* N$_4$OSiThY$_2$ (I4/mcm, No. 140): r²SCAN formation energy per atom -2.2 eV atom⁻¹
* ordered In$_{0.75}$Ga$_{0.25}$Bi (P$\bar{4}$3m, No. 215): r²SCAN+rVV10 shear modulus 8 GPa, Young's modulus of elasticity 21 GPa